Computed values

## magnesia in Fm3̄m, cubic, brittle cleavage parallel to the (311) crystallographic plane, stepped cleavage, 5.14 × 5.93 Å surface cell, γ = 107°
PBEsol on rescaled r²SCAN geometries results
remark: not checked against measurements; may depend on the slab's thickness
relaxed work of separation W_sep for the lowest-energy structure found with r2SCAN (both surfaces combined): 4.33 J/m2

## molybdenum disilicide in I4/mmm, tetragonal, brittle cleavage parallel to the (100) crystallographic plane, C11b crystal, 3.20 × 15.63 Å cell with a stepped cleavage surface
RPBE on rescaled r²SCAN geometries results
remark: not checked against measurements
relaxed work of separation W_sep for the lowest-energy structure found with r2SCAN (both surfaces combined): 4.66 J/m2

## metallic rhodium in Fm3̄m, cubic, (111) cleavage through a layer of substitutional As on Rh sites, 1 As per 4 primitive in-plane unit cells (planar density 4.0 × 10¹⁴ cm⁻²), electrically neutral cell, fracture plane between layers initially 2.19 Å apart
RPBE on rescaled r²SCAN geometries results
remark: not checked against measurements
relaxed work of separation W_sep (both surfaces combined): 2.90 J/m2

## germanium monotelluride in R3m, rhombohedral, brittle cleavage parallel to the (112̄0) crystallographic plane, polar rhombohedral structure, cut between atomic planes 2.09 Å apart, with Ge and Te outermost on both sides
HSE06 on r²SCAN geometries results
remark: not checked against measurements
relaxed W_sep (1×1 cell, total for the two surfaces): 0.679 J/m2

## nickel monoaluminide in Pm3̄m, cubic, brittle cleavage parallel to the (211) crystallographic plane, cleavage across an interplanar gap of 1.17 Å, exposing Ni and Al atoms on each side
PBEsol on rescaled r²SCAN geometries results
remark: not checked against measurements
relaxed W_sep (1×1 cell, total for the two surfaces): 4.40 J/m2
rigid W_sep (both faces together, unrelaxed): 4.68 J/m2
maximum traction under rigid separation (estimated at the r2SCAN peak-traction opening): 27.6 GPa

## aluminum in Fm3̄m, cubic, (111) cleavage with H occupying interstitial sites on the fracture plane, hydrogen sheet concentration 14.52/nm², equivalent to 1 in each primitive planar cell, neutral supercell, split at an interlayer distance of 2.30 Å
r²SCAN+rVV10 on r²SCAN geometries results
remark: not checked against measurements; the guests by themselves already part the crystal
relaxed work of separation W_sep (both surfaces combined): 1.324 J/m2

## NaCl in Fm-3m, cleavage on the (111) plane, cut between atomic planes 1.62 Å apart, with Na outermost on one side and Cl on the other
PBEsol on rescaled r²SCAN geometries results
remark: not checked against measurements; may depend on the slab's thickness; may be of another magnetic state
relaxed W_sep (1×1 cell, total for the two surfaces): 3.17 J/m2
rigid W_sep (both faces together, unrelaxed): 3.36 J/m2

## lead sulphide in Fm3̄m, cubic, brittle cleavage parallel to the (100) crystallographic plane, cleavage across an interplanar gap of 2.99 Å, exposing Pb and S atoms on each side
r2SCAN results
remark: not checked against measurements; may depend on the slab's thickness
relaxed W_sep (1×1 cell, total for the two surfaces): 0.462 J/m2

## zinc(II) selenide in F4̄3m, cubic, brittle cleavage parallel to the (110) crystallographic plane, cleavage across an interplanar gap of 2.00 Å, exposing Zn and Se atoms on each side
HSE06 on r²SCAN geometries results
remark: not checked against measurements
relaxed W_sep (1×1 cell, total for the two surfaces): 0.723 J/m2

## titanium mononitride in Fm3̄m, cubic, brittle cleavage parallel to the (210) crystallographic plane, cleavage across an interplanar gap of 0.95 Å, exposing Ti and N atoms on each side
PBEsol on rescaled r²SCAN geometries results
remark: not checked against measurements; may be of another magnetic state
relaxed W_sep (1×1 cell, total for the two surfaces): 4.63 J/m2
rigid W_sep (both faces together, unrelaxed): 5.77 J/m2
maximum traction under rigid separation (estimated at the r2SCAN peak-traction opening): 42.2 GPa

## nickel monosilicide in Pnma, orthorhombic, brittle cleavage parallel to the (100) crystallographic plane, MnP-type structure, axes b < a < c, cut between atomic planes 0.87 Å apart, with Ni outermost on one side and Si on the other, reconstructed in a cell of 5.56 × 6.69 Å
r²SCAN+rVV10 on r²SCAN geometries results
remark: not checked against measurements; r2SCAN probably overstates the clean faces' magnetism
relaxed work of separation W_sep for the lowest-energy structure found with r2SCAN (both surfaces combined): 4.63 J/m2

## cobalt in P6₃/mmc, hexagonal, (0001) cleavage through a layer of substitutional In on Co sites, 1 In per 4 primitive in-plane unit cells (planar density 4.78 × 10¹⁴ cm⁻²), electrically neutral cell, fracture plane between layers initially 1.98 Å apart
r²SCAN on rescaled PBEsol geometries results
remark: not checked against measurements
relaxed work of separation W_sep (both surfaces combined): 2.58 J/m2